Pb3MgNb2O9 (Cmmm), gap: HSE06, wavelength: 589, thickness: 500 by HSE06 (with PBE's spin-orbit coupling added) → calculated lowest direct gap minus fundamental gap (SOC included) 0.14 eV
chalcopyrite InGaP2, gap: HSE06, wavelength: 1550, thickness: 500 by HSE06 (with PBE's spin-orbit coupling added) → calculated lowest direct gap minus fundamental gap (SOC included) 0.00 eV